DFT results

the gas-phase dissociation Rh(MeCp)(CO)2⁺ → Rh(CO)2 + MeCp⁺ was studied in ωB97M-V//ωB97X-D3(BJ) (remark: not checked against measurements; a ground state's spin is unsure), where its energy of dissociation at 0 K equals 4.59 eV. Within ωB97M-V//ωB97X-D3(BJ), the unimolecular decomposition RhCl₂(NH₂)⁻ → Cl⁻ + RhCl(NH₂) in vacuum (remark: not checked against measurements; unsure, as CCSD(T) disagrees; a ground state's spin is unsure) is found to have an energy of dissociation at 0 K of 2.34 eV. the gas-phase dissociation AsCl2(NHMe)⁻ → AsCl2⁻ + NHMe was studied in ωB97M-V//ωB97X-D3(BJ) (remark: not checked against measurements; a ground state's spin is unsure), where its energy of dissociation at 0 K equals 2.42 eV. Within ωB97M-V//ωB97X-D3(BJ), the gas-phase dissociation CoI(CO)3⁻ → CoI(CO)2⁻ + CO (remark: not checked against measurements; spin-contaminated) is found to have an energy of dissociation at 0 K of 1.13 eV. Within ωB97M-V//ωB97X-D3(BJ), the fragmentation pathway [NbOCl]⁺ → NbO + [Cl]⁺ (gas phase) (remark: not checked against measurements) is found to have an energy of dissociation at 0 K of 9.66 eV. the dissociation of gaseous Sr(O₂CH)₂⁻ into Sr(O₂CH)⁻ and O₂CH was studied in ωB97M-V//ωB97X-D3(BJ) (remark: not checked against measurements), where its energy of dissociation at 0 K equals 5.20 eV. Within ωB97M-V//ωB97X-D3(BJ), the gas-phase dissociation GeF4⁺ → GeF3⁺ + F (remark: not checked against measurements; unsure, as CCSD(T) disagrees) is found to have an energy of dissociation at 0 K of 0.63 eV. the gas-phase dissociation HI⁻ (in loosely held pieces) → I + H⁻ was studied in ωB97M-V//ωB97X-D3(BJ) (remark: not checked against measurements), where its energy of dissociation at 0 K equals 2.32 eV. the unimolecular decomposition VOF₂⁻ → F⁻ + VOF in vacuum was studied in ωB97M-V//ωB97X-D3(BJ) (remark: not checked against measurements; unsure, as CCSD(T) disagrees), where its energy of dissociation at 0 K equals 4.40 eV. the gas-phase dissociation RuCpH(CO)⁻ → RuCp(CO)⁻ + H was studied in ωB97M-V//ωB97X-D3(BJ) (remark: not checked against measurements), where its energy of dissociation at 0 K equals 3.29 eV. Within ωB97M-V//ωB97X-D3(BJ), the gas-phase dissociation GeCl3(Me-amd)⁺ → GeCl2(Me-amd) + Cl⁺ (Me-amd: N,N'-dimethylacetamidinato) (remark: not checked against measurements) is found to have an energy of dissociation at 0 K of 8.42 eV. Within ωB97M-V//ωB97X-D3(BJ), the dissociation of gaseous ZrCl₄(CO)⁻ into ZrCl₄⁻ and CO (remark: not checked against measurements) is found to have an energy of dissociation at 0 K of 0.56 eV. the gas-phase dissociation MoCl4(PMe3)2⁺ → MoCl3(PMe3)2 + Cl⁺ was studied in ωB97M-V//ωB97X-D3(BJ) (remark: not checked against measurements), where its energy of dissociation at 0 K equals 8.73 eV. Within ωB97M-V//ωB97X-D3(BJ), the reaction GeH₂(NH₂)₂⁺(g) → GeH₂(NH₂)⁺(g) + NH₂(g) (remark: not checked against measurements) is found to have an energy of dissociation at 0 K of 1.68 eV. the unimolecular decomposition ReO(OH)⁻ → O⁻ + Re(OH) in vacuum was studied in ωB97M-V//ωB97X-D3(BJ) (remark: not checked against measurements), where its energy of dissociation at 0 K equals 6.76 eV. Within ωB97M-V//ωB97X-D3(BJ), the gas-phase dissociation InMe2(OMe)⁻ → InMe(OMe) + CH3⁻ (remark: not checked against measurements) is found to have an energy of dissociation at 0 K of 3.11 eV. Within ωB97M-V//ωB97X-D3(BJ), the gas-phase dissociation SnCl3(OEt)⁺ → SnCl2(OEt) + Cl⁺ (remark: not checked against measurements; the ion is at best metastable) is found to have an energy of dissociation at 0 K of 6.80 eV. the gas-phase dissociation Ta(NMe2)3⁻ → Ta(NMe2)2 + NMe2⁻ was studied in ωB97M-V//ωB97X-D3(BJ) (remark: not checked against measurements; the ion is at best metastable), where its energy of dissociation at 0 K equals 3.06 eV. Within ωB97M-V//ωB97X-D3(BJ), the gas-phase dissociation SnCl2(thf)⁺ → SnCl2⁺ + THF (thf: tetrahydrofuran) (remark: not checked against measurements) is found to have an energy of dissociation at 0 K of 2.30 eV. Within ωB97M-V//ωB97X-D3(BJ), the gas-phase dissociation InMe2(OtBu)⁺ → InMe2⁺ + OtBu (remark: not checked against measurements) is found to have an energy of dissociation at 0 K of 1.25 eV. the gas-phase dissociation TaCl2(NMe2)⁺ → TaCl2 + NMe2⁺ was studied in ωB97M-V//ωB97X-D3(BJ) (remark: not checked against measurements; a ground state's spin is unsure; the ion is taken intact, though it has a lower isomer), where its energy of dissociation at 0 K equals 6.36 eV. Within ωB97M-V//ωB97X-D3(BJ), the unimolecular decomposition of the isolated ZrCl₂(OH) cation to ZrCl₂ + OH⁺ (remark: not checked against measurements) is found to have an energy of dissociation at 0 K of 11.27 eV. the dissociation of gaseous Rh(CO)(NO)⁻ into Rh(CO)⁻ and NO was studied in ωB97M-V//ωB97X-D3(BJ) (remark: not checked against measurements; the double hybrid and the other functionals disagree; spin-contaminated), where its energy of dissociation at 0 K equals 2.06 eV. Within ωB97M-V//ωB97X-D3(BJ), the gas-phase dissociation Hf(CF3)Cl3⁺ (rearranged) → Hf(CF3)Cl2⁺ (rearranged) + Cl (remark: not checked against measurements) is found to have an energy of dissociation at 0 K of 1.19 eV. Within ωB97M-V//ωB97X-D3(BJ), the fragmentation pathway [VO(NH₂)₂]⁺ → V(NH₂)₂ + [O]⁺ (gas phase) (remark: not checked against measurements; unsure, as CCSD(T) disagrees) is found to have an energy of dissociation at 0 K of 12.15 eV. the gas-phase dissociation Sb(OEt)3⁻ → Sb(OEt)2⁻ + OEt was studied in ωB97M-V//ωB97X-D3(BJ) (remark: not checked against measurements; a structure keeps a stray imaginary mode), where its energy of dissociation at 0 K equals 2.21 eV. anion dissociation (GeH₃Cl⁻ → GeH₃⁻ + Cl, gas phase) was studied in ωB97M-V//ωB97X-D3(BJ) (remark: not checked against measurements), where its energy of dissociation at 0 K equals 2.63 eV. Within ωB97M-V//ωB97X-D3(BJ), anion dissociation (OsI₂⁻ → OsI⁻ + I, gas phase) (remark: not checked against measurements; includes a large, rough spin-orbit shift) is found to have an energy of dissociation at 0 K of 4.00 eV. Within ωB97M-V//ωB97X-D3(BJ), the unimolecular decomposition of the isolated C₂HF₅ cation to CF₃ + CHF₂⁺ (parent molecule: pentafluoroethane) (remark: not checked against measurements) is found to have an energy of dissociation at 0 K of 0.84 eV. Within ωB97M-V//ωB97X-D3(BJ), the unimolecular decomposition IrOBr₂⁻ → O⁻ + IrBr₂ in vacuum (remark: not checked against measurements; unsure, as CCSD(T) disagrees) is found to have an energy of dissociation at 0 K of 5.52 eV. Within ωB97M-V//ωB97X-D3(BJ), the gas-phase dissociation Co(allyl)⁺ → Co⁺ + allyl (remark: not checked against measurements; spin-contaminated) is found to have an energy of dissociation at 0 K of 2.62 eV. Within ωB97M-V//ωB97X-D3(BJ), anion dissociation (SiFClI₂⁻ → SiClI₂⁻ + F, gas phase) (remark: not checked against measurements) is found to have an energy of dissociation at 0 K of 4.50 eV.